Simulation summary

Compound	Theory	B-Cl distance in the transition state (breaking bond) [Å]	Magnitude of the transition state's imaginary frequency (rigid slab) [cm-1]	Net Bader charge on the adsorbate in the transition state [e]	Zero-point correction to the forward barrier [eV]
B–Cl bond cleavage in adsorbed BCl on Ir(111), leaving B* and Cl*	rev-vdW-DF2	2.69	97	0.10	-0.01
BHCl$_{2}$* dissociation to BHCl* + Cl* at the (110) surface of tungsten	rev-vdW-DF2	2.19	162	-0.96	-0.03
B–Cl bond cleavage in adsorbed BCl on Cu(111), leaving B* and Cl*	rev-vdW-DF2	2.51	145	-0.45	-0.03
BH$_{2}$Cl* dissociation to BH$_{2}$* + Cl* at the (0001) surface of cobalt	rev-vdW-DF2	2.08	110	-0.53	-0.02